DFT results

rev-vdW-DF2 gives the band of the O-H stretch of hydrogen-bonded OH bonded to Si (one mode per cell) at the reacting site after the step O-HfCl3* + H2S → O-HfCl2(SH)* + HCl (earlier: HfCl4 binds at O-H and loses Cl as HCl) on α-cristobalite SiO2(101) surface with 4.9 single silanol groups per nm² (1.6 nm² cell) (remark: such values missed their lab check in r2SCAN+rVV10; the product may have lower forms) a band position (harmonic approximation) of 3251 1/cm.